Calculated properties

Pb3S2Se (I4/mmm), pressurized to 4 GPa
functional: MACE-MPA-0 (machine-learned potential)
volume: 26.4 Å³/atom